Computed values

Crystal, Space group, System, Method, Remark, Result
Ba2AsVO6, "Amm2, no. 38", -, HSE06, "doubtful: the k-mesh, or the interpolation on it, may be too coarse", net spin moment 0.08 μB per atom
Hf2ZrSe6, -, "sheet, +3% biaxial strain in its plane", PBEsol, -, conduction-band effective mass 0.39 m₀
MgCdTe2, "P-4m2, no. 115", +2.4% uniaxial strain parallel to [001], GW (G0W0 from PBE), -, theoretical VBM–CBM gap 2.45 eV
ZrNbN2, "P4/mmm, no. 123", -1% uniaxial strain parallel to [001], PET-OMat-S (machine-learned potential), -, energy relative to the unstrained structure 1.740 meV/atom; axial stress under uniaxial loading (tensile positive) -5.013 GPa
Ga7N2P5, "R3m, no. 160", biaxially strained by +0.5% in the (0001) plane, GFN1-xTB (tight binding), -, energy relative to the unstrained structure 0.487 meV/atom; mean in-plane stress σ∥ (positive = tensile) 0.779 GPa
Co3AlB6O15, "R3, no. 146", -, PBE+U, -, "theoretical gap between occupied and unoccupied bands at the sampled k-points (may overestimate the band gap, reported as 0 below 0.1 eV) 2.56 eV"
InGa2AlO6, Cm, -3% uniaxial strain along [100], PBE, -, cell length a 12.22 Å; unit cell dimension b 3.154 Å; cell parameter along the c axis 6.043 Å; theoretical density 5.529 g cm⁻³; average distance from each atom to its closest neighbor 1.895 Å; shortest Al–neighbor distance in the first coordination shell 1.885 Å
Zr2NbCN2, "Pm, no. 6", -, MACE-MPA-0 (machine-learned potential), -, volume 12.9 Å^3/atom